Q: What does r2SCAN give for TlCu4S3 (space group P4/mmm)?
A: The bulk modulus is 56 GPa.